Computed values

1. PtGeSi (space group No. 129): DFT (r2SCAN) electronic DOS in a window of about ±0.2 eV centered on the Fermi energy 0.320 states/eV per atom, directionally averaged bare plasma frequency 5.787 eV, Drude plasma frequency for light polarized in the basal plane 5.646 eV, c-axis Drude plasma frequency 6.061 eV, direction-averaged ρλ 13.14 10⁻¹⁶ Ω m², product of resistivity and electron mean free path in the ab plane 14.04 10⁻¹⁶ Ω m²
2. CuAlWNb (space group No. 25): DFT (LDA) electronic DOS in a window of about ±0.2 eV centered on the Fermi energy 0.705 states/eV per atom, mean Fermi speed 3.011 10⁵ m/s
3. Al4NbTi (space group No. 216): SCAN electronic DOS in a window of about ±0.2 eV centered on the Fermi energy 0.440 states/eV per atom
4. Al2Ru4NbTi (space group No. 123): WC electronic DOS in a window of about ±0.2 eV centered on the Fermi energy 0.631 states/eV per atom
5. MoNiAl2 (space group P4/mmm): TM electronic DOS in a window of about ±0.2 eV centered on the Fermi energy 0.514 states/eV per atom, mean Fermi speed 2.751 10⁵ m/s
6. Pt3Ti (space group No. 139): SCAN+rVV10 electronic DOS in a window of about ±0.2 eV centered on the Fermi energy 0.571 states/eV per atom, mean Fermi speed 3.699 10⁵ m/s
7. PdMoZr2 (space group No. 225): DFT (LDA) electronic DOS in a window of about ±0.2 eV centered on the Fermi energy 0.473 states/eV per atom, G_VRH 68.12 GPa, Young's modulus E in the Hill approximation 181.0 GPa, C11 272.3 GPa, C12 127.3 GPa, C44 65.35 GPa
8. Ga2Pd2YBa (space group No. 164): rev-vdW-DF2 electronic DOS in a window of about ±0.2 eV centered on the Fermi energy 0.726 states/eV per atom
9. TiPdCuIn (space group F-43m): AM05 electronic DOS in a window of about ±0.2 eV centered on the Fermi energy 0.493 states/eV per atom, mean Fermi speed 3.336 10⁵ m/s
10. TaB2 (space group No. 59), on the lattice of WB2: WC electronic DOS in a window of about ±0.2 eV centered on the Fermi energy 0.494 states/eV per atom
11. V2CGe MAX phase: r²SCAN+SOC electronic DOS in a window of about ±0.2 eV centered on the Fermi energy 0.606 states/eV per atom
12. Al3CoPt2Ti3 (space group No. 189): PBEsol+SOC electronic DOS in a window of about ±0.2 eV centered on the Fermi energy 0.578 states/eV per atom
13. AlMnTe (space group No. 216): DFT (PBEsol) (remark: not the ground state) electronic DOS in a window of about ±0.2 eV centered on the Fermi energy 1.003 states/eV per atom, mean Fermi speed 3.237 10⁵ m/s, spin polarization around the Fermi energy -58.91 %, maximum atom-resolved spin moment 3.744 μ_B
14. PdIn (space group No. 194), on the lattice of InCu: WC electronic DOS in a window of about ±0.2 eV centered on the Fermi energy 0.356 states/eV per atom, mean Fermi speed 8.977 10⁵ m/s
15. AuSi (space group Immm), on the lattice of CuSi: HSEsol electronic DOS in a window of about ±0.2 eV centered on the Fermi energy 0.150 states/eV per atom
16. AlRu3W2 (space group No. 123): rev-vdW-DF2 electronic DOS in a window of about ±0.2 eV centered on the Fermi energy 0.828 states/eV per atom
17. Ru5NiCo2 (space group No. 139): DFT (r2SCAN) electronic DOS in a window of about ±0.2 eV centered on the Fermi energy 1.165 states/eV per atom, spin polarization around the Fermi energy -3.85 %, maximum atom-resolved spin moment 1.619 μ_B
18. Si4CGe3 (space group No. 115): r²SCAN-L electronic DOS in a window of about ±0.2 eV centered on the Fermi energy 0.032 states/eV per atom
19. Ag3NiCu2Sn2 (space group Amm2): hybrid DFT (HSE06) (remark: doubtful: differences from other cells or methods may come from unequal k-meshes, smearings or other settings) electronic DOS in a window of about ±0.2 eV centered on the Fermi energy 0.305 states/eV per atom
20. BeSr2Sb2 (space group No. 36): HSE12s electronic DOS in a window of about ±0.2 eV centered on the Fermi energy 0.038 states/eV per atom
21. ScMg2Ge (space group No. 123): hybrid DFT (HSE06) electronic DOS in a window of about ±0.2 eV centered on the Fermi energy 0.284 states/eV per atom, mean Fermi speed 8.158 10⁵ m/s, G_VRH 52.00 GPa, Young's modulus E in the Hill approximation 122.9 GPa, C11 126.8 GPa, C12 51.46 GPa
22. AgPdY2 (space group No. 123), -2% biaxial strain in the (110) plane: DFT (LDA) (remark: doubtful) electronic DOS in a window of about ±0.2 eV centered on the Fermi energy 0.781 states/eV per atom, mean Fermi speed 4.624 10⁵ m/s
23. NbS (space group No. 109): optB86b-vdW electronic DOS in a window of about ±0.2 eV centered on the Fermi energy 0.586 states/eV per atom, mean Fermi speed 4.467 10⁵ m/s
24. Pd2Ti (space group No. 71): DFT (LDA) electronic DOS in a window of about ±0.2 eV centered on the Fermi energy 0.555 states/eV per atom, mean Fermi speed 3.786 10⁵ m/s
25. Ru2Ni2CaBaGe4 (space group No. 21): AM05 electronic DOS in a window of about ±0.2 eV centered on the Fermi energy 0.425 states/eV per atom
26. Zr4NiSn (space group I422), on the lattice of Zr4NiGe: r²SCAN+rVV10 electronic DOS in a window of about ±0.2 eV centered on the Fermi energy 1.034 states/eV per atom
27. InPtRhHf (space group No. 119): vdW-DF-cx electronic DOS in a window of about ±0.2 eV centered on the Fermi energy 0.359 states/eV per atom, mean Fermi speed 2.689 10⁵ m/s
28. MnTi3Mo2 (space group No. 166), on the lattice of Ta2Ti3Mn: hybrid DFT (HSE06) (remark: doubtful: the k-mesh, or the interpolation on it, may be too coarse) electronic DOS in a window of about ±0.2 eV centered on the Fermi energy 0.609 states/eV per atom
29. GaCuMo2 (space group No. 47), on the lattice of V2CuGa: hybrid DFT (HSE06) electronic DOS in a window of about ±0.2 eV centered on the Fermi energy 0.356 states/eV per atom, mean Fermi speed 6.701 10⁵ m/s
30. BaNiLiGa (space group R3m): rSCAN electronic DOS in a window of about ±0.2 eV centered on the Fermi energy 0.769 states/eV per atom, mean Fermi speed 3.082 10⁵ m/s
31. TaVSn2 (space group I4mm), at 2 GPa: r²SCAN+rVV10+SOC electronic DOS in a window of about ±0.2 eV centered on the Fermi energy 0.775 states/eV per atom, mean Fermi speed 3.137 10⁵ m/s
32. AuNiAg4 (space group No. 123): WC electronic DOS in a window of about ±0.2 eV centered on the Fermi energy 0.468 states/eV per atom